Formula	Method	Remark	Valence-band offset (CdSe minus InGaAs2) [eV]	Conduction-band offset (CdSe minus InGaAs2) [eV]
cubic CdSe(110)/InGaAs2(100) [zincblende (110)]	HSE06	not checked against measurements	-0.96	-0.16